Simulation summary

Formula, Space group, Theory, Remark, Result
PtAu2O5, "P-1, no. 2", r²SCAN, -, formation energy -0.3 eV per atom
Zr3B4, "Immm, no. 71", r²SCAN, the magnetic order is undecided, largest atomic moment 0.04 μB; magnetisation 0.03 T; size of the spin polarisation at Fermi level 29 %; lead of parallel spins over the best other order 0.5 meV per magnetic atom
AcAlO3, "Pm-3m, no. 221", HSE06, -, computed least direct gap 5.59 eV
Ra2Sb, "I4/mmm, no. 139", r2SCAN+rVV10, -, formation energy -0.9 eV per atom
CoTaO4, P21/c, r2SCAN+U+rVV10, -, density 7.74 g/cm³
Ru6Si, Cmcm, r²SCAN, -, formation energy -0.1 eV per atom
ReRu3Si4, "R3, no. 146", r²SCAN, -, magnetic moment 0.0 μB per atom
CoSnNbO6, "P321, no. 150", r2SCAN+U+rVV10, -, density 6.37 g/cm³; energy above competing phases 26 meV/atom